FeN4 (space group P-1)
functional: r2SCAN
V/N: 7 Å^3/atom

Ba$_3$SSe$_2$ (space group Immm)
functional: SCAN+rVV10
V/N: 35 Å^3/atom